DFT results

Task: estimate the r2SCAN meta-GGA result for ScRuGa5 (P4/mmm).
Answer: CIELAB lightness 76, redness (a*) 1, CIELAB yellow-blue coordinate b* 0.00 and chroma (C*_ab) 1

Task: estimate the r2SCAN meta-GGA result for rhombohedral GeNb6Ta (R-3m, no. 166).
Answer: CIELAB lightness 80, redness (a*) 3, CIELAB yellow-blue coordinate b* 7 and chroma (C*_ab) 8

Task: estimate the r2SCAN meta-GGA result for tetragonal Ni4Si4Sr (P42/nmc, no. 137).
Answer: CIELAB lightness 77, redness (a*) 2, CIELAB yellow-blue coordinate b* 2 and chroma (C*_ab) 2

Task: estimate the r²SCAN+rVV10 result for cubic lanthanum monobismuthide (LaBi) (Fm-3m, no. 225).
Answer: CIELAB lightness 68, redness (a*) -1, CIELAB yellow-blue coordinate b* -1 and chroma (C*_ab) 1

Q: What does r2SCAN meta-GGA give for tetragonal AlPd15Sn4 (P4/mmm, no. 123)?
A: The CIELAB lightness is 85, the redness (a*) is -1, the CIELAB yellow-blue coordinate b* is 3 and the chroma (C*_ab) is 3.

Task: estimate the r2SCAN meta-GGA result for SrCo2Ga (P63/mmc).
Answer: CIELAB lightness 73, redness (a*) 1, CIELAB yellow-blue coordinate b* -4 and chroma (C*_ab) 5

Task: estimate the r2SCAN meta-GGA result for orthorhombic Al4NiPdY2 (Amm2, no. 38).
Answer: CIELAB lightness 78, redness (a*) 1, CIELAB yellow-blue coordinate b* 2 and chroma (C*_ab) 3

Task: estimate the r2SCAN meta-GGA result for rhombohedral In2LaMg2Zn2 (R-3m, no. 166).
Answer: CIELAB lightness 81, redness (a*) 0.00, CIELAB yellow-blue coordinate b* 3 and chroma (C*_ab) 3